| Compound | Symmetry | Case | Functional | Result | experiment |
|---|---|---|---|---|---|
| molybdenum ditelluride | P-6m2 | 2D slab, layer count 1 | HSE06 | valence band maximum below the vacuum level 5.17 eV | MoTe2 (P63/mmc): ionisation energy 4.9 eV ((0001) face, photoemission) |
| Br2ClCs2IPt | Pm | - | PET-OMat-S (machine-learned potential) | volume 45.2 Å³/atom | - |